DFT results

Q: What does RPBE//r²SCAN+rVV10 give for the etch step (*Si)3Si• + HBr(g) → (*Si)3SiBr + H(g) (the dangling bond taking Br from HBr) on Si(111), with one F on each top Si atom (1.15 nm² cell) (remark: not checked against measurements)?
A: The initial-state adsorption energy E_ads (negative values indicate binding) is 0.01 eV, the energy of reaction between the separated reactants and the separated products is 0.64 eV, the E(adsorbed products) − E(separated reactants) is 0.68 eV and the product desorption energy is -0.04 eV.

Q: What does ωB97M-V//r²SCAN+rVV10 give for the reaction O-Mo(NtBu)2(NMe2)* + H2O → O-Mo(NtBu)(NHtBu)(NMe2)(OH)* (addition across a double bond; following O-H* + Mo(NtBu)2(NMe2)2 → O-Mo(NtBu)2(NMe2)* + HNMe2; the grafted Mo is bonded to one O of the surface) on α-cristobalite SiO2(101) with 4.9 single silanols per nm² (1.63 nm² cell) (remark: not checked against measurements)?
A: The binding energy before reaction (negative if bound) is -0.19 eV, the energy of the product relative to the separated reactants is 0.10 eV and the reaction energy for the lowest-energy site found, from separated reactants to product is -0.26 eV.